Task: estimate the r²SCAN result for Sr3SeTe2 (Immm).
Answer: length of lattice vector a 4.626 Å, b 6.584 Å, length of lattice vector c 13.94 Å, ρ 4.668 g/cc, ⟨dNN⟩ 3.236 Å and average nearest-neighbor distance around Sr (CN = 6) 3.285 Å

Q: What does GAM give for NiCN2 (R-3m) (biaxially strained by -4.5% in the (0001) plane, cell otherwise fixed)?
A: The largest local spin magnetic moment μ_spin is 1.225 μB, the elastic strain energy is 29.52 meV/atom and the direction-averaged in-plane stress σip (positive for tension) is -10.51 GPa.

Q: What does GGA-PBEsol give for Mo3N (R-3c) (on the lattice of Ti3N)?
A: The ab-plane electron-phonon resistivity at 300 K is 49.13 μΩ-cm, the phonon-limited resistivity along the c axis at 300 K is 33.98 μΩ-cm, the electron-phonon coupling parameter is 0.818 and the mean free path le of conduction electrons at 300 K is 2.316 nm.

Task: estimate the HSE result for MoSi2 (P4/mmm) (fixed FeSi2 cell).
Answer: theoretical band gap Eg 0.00 eV

Task: estimate the SevenNet-0 (machine-learned potential) result for Fe2Co3Mn (P4mm).
Answer: lowest ω_opt(Γ) (< 0 if imaginary) 110.0 1/cm

Task: estimate the r2SCAN+rVV10 result for TiCoSi (P-62m).
Answer: electronic DOS in a window of about ±0.2 eV centered on the Fermi energy 0.642 states/eV per atom

Q: What does GGA-PBEsol give for ScGaAl2N4 (Cmmm)?
A: The polycrystalline shear wave velocity is 5.612 km/s and the Debye temperature from elastic wave velocities is 878.2 K.

Q: What does GGA-PBEsol give for Sc3InO (Pmmm)?
A: The B0 is 96 GPa.

Q: What does MACE-MPA-0 (machine-learned potential) give for MnFe3Al2 (Cmmm)?
A: The cell volume per atom is 11.8 Å³ per atom.

Q: What does r²SCAN give for Ti4ZrN4 (I4/m) (-4.5% biaxial strain in the (001) plane) (remark: without LO-TO splitting)?
A: The highest optical phonon frequency at Γ is 700 1/cm.

Q: What does DFT-LDA give for FeSi (P6/mmm) (remark: doubtful)?
A: The spin polarization P close to the Fermi level is -62.96 %.

Task: estimate the PET-OMAD-S (machine-learned potential) result for ordered AlP0.25As0.75 (Amm2) (P = 2 GPa).
Answer: cell volume per atom 21.7 Å³ per atom